Q: What does r2SCAN+rVV10 give for NaAlS₂ [I4̄2d, no. 122]?
A: The volume is 22.1 Å³ per atom.

Q: What does HSE06 give for CaHfN2 [P4/nmm]?
A: The calculated minimum direct energy gap is 2.89 eV, the calculated density is 6.51 g/cm^3 and the E_hull (compound itself excluded from the hull) is 200 meV per atom.

Q: What does r2SCAN give for Y2MgO4 [Fd-3m]?
A: The volume is 14.3 Å³ per atom.

Task: estimate the PBEsol result for CaAs [P-62m] (wavelength: 633, thickness: 10).
Answer: total solar absorptance of a smooth, flat surface 62 %, light transmittance τv of a layer of thickness 10 nm under daylight illumination 36 %, width of the spectral range with hyperbolic behavior 0.00 eV and reflectivity difference ΔR between polarisations at λ = 633 nm 42 points